First-principles data

| Crystal | Space group | Method | Remark | Result | experiment |
|---|---|---|---|---|---|
| Cs3BaZrSbTe3 | P21/c | HSE06 hybrid DFT | - | computed minimum direct energy gap 2.26 eV | - |
| HfSn6S8 | Fm-3m | HSE06 hybrid DFT | - | computed minimum direct energy gap 0.64 eV; computed band gap with SOC 0.57 eV | - |
| AgAsGaP$_3$Si$_2$ | P1 | HSE06 hybrid DFT | - | computed minimum direct energy gap 1.59 eV; computed band gap with SOC 1.51 eV | - |
| KS$_4$SnY | P2$_1$ | HSEsol | - | computed minimum direct energy gap 3.44 eV; computed band gap with SOC 3.31 eV; crystallographic density D$_x$ 3.34 g/cm^3; ΔE vs. competing phases 47 meV/atom | - |
| In$_4$P$_3$Sb | P-4m2 | HSE06 hybrid DFT | - | computed minimum direct energy gap 0.71 eV | - |
| GdO$_6$Ti$_2$Tl | Cmc2$_1$ | HSE06 hybrid DFT | - | computed minimum direct energy gap 3.13 eV; computed band gap with SOC 2.98 eV | - |
| lanthanum oxyselenide (La$_2$O$_2$Se) | I4/mmm | r2SCAN meta-GGA | - | computed minimum direct energy gap 3.00 eV | - |
| Cs3Mo2N5 | R-3c | HSE06 hybrid DFT | - | computed minimum direct energy gap 2.15 eV; crystallographic density D$_x$ 4.68 g/cm^3 | - |
| stannite Cu2ZnGeS4 | I-42m | HSE06 hybrid DFT | - | computed minimum direct energy gap 1.70 eV; crystallographic density D$_x$ 4.32 g/cm^3; ΔE vs. competing phases 6 meV/atom | band gap = 2.25 eV (stannite, 300 K, direct), density = 4.354 g/cm³ (stannite, 300 K, X-ray) |
| stannite Cu$_2$HgSiTe$_4$ | - | HSE06 hybrid DFT | - | computed minimum direct energy gap 0.84 eV | - |
| Cs$_4$Nb$_7$O$_{42}$Ti$_4$TlZr$_7$ | P1 | r2SCANh | - | computed minimum direct energy gap 4.66 eV | - |
| MgBr2·6H2O | C2/m | HSE06 hybrid DFT | - | computed minimum direct energy gap 5.64 eV | - |
| Sc3In3Te4I4 | R3m | HSE06 hybrid DFT | - | computed minimum direct energy gap 1.18 eV | - |
| cubic dysprosium oxide | - | HSE06 hybrid DFT | 4f levels left out | computed minimum direct energy gap 5.50 eV; computed band gap with SOC 5.46 eV | band gap = 4.9 eV |
| alpha-HgS | P3121 | HSE06 hybrid DFT | - | computed minimum direct energy gap 2.55 eV | band gap = 2.0 eV (hexagonal, 300 K) |
| bismuth sulfide (Bi$_2$S$_3$) | P-3m1 | r2SCAN+D4 | - | computed minimum direct energy gap 1.14 eV | Bi2S3 (Pnma): smallest direct gap = 1.7 eV (electrodeposited film) |
| As$_4$Ga$_2$MgSi | I-42m | HSE06 hybrid DFT | - | computed minimum direct energy gap 1.61 eV | - |
| nitrogen trifluoride (NF$_3$) | R3m | HSE06 hybrid DFT | - | computed minimum direct energy gap 9.27 eV | - |
| rippite (KNbO$_7$Si$_2$) | - | HSE06 hybrid DFT | - | computed minimum direct energy gap 5.31 eV; computed band gap with SOC 5.27 eV | - |
| cubic zinc peroxide | - | HSE06 hybrid DFT | - | computed minimum direct energy gap 4.64 eV; crystallographic density D$_x$ 5.55 g/cm^3; ΔE vs. competing phases 255 meV/atom | density = 5.5 g/cm³ |
| KCaVO4 | P-1 | HSE06 hybrid DFT | - | computed minimum direct energy gap 5.57 eV; crystallographic density D$_x$ 2.45 g/cm^3; ΔE vs. competing phases 23 meV/atom | - |
| phosphorus pentoxide (P$_2$O$_5$) | C2/c | PBE0 | - | computed minimum direct energy gap 7.67 eV; crystallographic density D$_x$ 3.57 g/cm^3; ΔE vs. competing phases 64 meV/atom | P2O5 (phase not stated): density = 2300 kg/m³ (298 K) |
| beryllium phosphorus nitride (BeP$_2$N$_4$) | I-42d | HSE06 hybrid DFT | - | computed minimum direct energy gap 5.26 eV | - |
| thortveitite (Sc2Si2O7) | C2/m | HSE06 hybrid DFT | - | computed minimum direct energy gap 6.57 eV; crystallographic density D$_x$ 3.39 g/cm^3; ΔE vs. competing phases -26 meV/atom | density = 3.39 g/cm³ |
| CaLaHOCl2 | P4/nmm | HSE06 hybrid DFT | - | computed minimum direct energy gap 5.08 eV | - |
| Al$_2$B$_3$Lu$_3$O$_{12}$ | Ia-3d | HSE06 hybrid DFT | - | computed minimum direct energy gap 4.95 eV; computed band gap with SOC 4.92 eV | - |
| LaRhSc$_2$Te$_6$ | Cmc2$_1$ | HSE06 hybrid DFT | - | computed minimum direct energy gap 1.44 eV; crystallographic density D$_x$ 5.56 g/cm^3; ΔE vs. competing phases 72 meV/atom | - |
| Cs2LiAsO3 | P21/m | HSE06 hybrid DFT | - | computed minimum direct energy gap 4.08 eV; computed band gap with SOC 3.96 eV; crystallographic density D$_x$ 4.15 g/cm^3; ΔE vs. competing phases 19 meV/atom | - |
| Ba3MgCd5As6 | I-4m2 | HSEsol | - | computed minimum direct energy gap 0.44 eV; computed band gap with SOC 0.39 eV; crystallographic density D$_x$ 6.30 g/cm^3; ΔE vs. competing phases 56 meV/atom | - |
| C$_2$F$_6$O$_2$ | C2 | HSE06 hybrid DFT | - | computed minimum direct energy gap 7.61 eV | - |
| KSe$_2$Tm | R-3m | HSE06 hybrid DFT | 4f levels left out | computed minimum direct energy gap 3.75 eV; computed band gap with SOC 2.60 eV | - |
| BaCu$_2$O$_4$ | Fmmm | r2SCAN+U | - | computed minimum direct energy gap 1.57 eV | - |